First-principles data

[HSE06] KAgZrF6 [P312], P = 5 GPa: volume = 16.1 Å³ per atom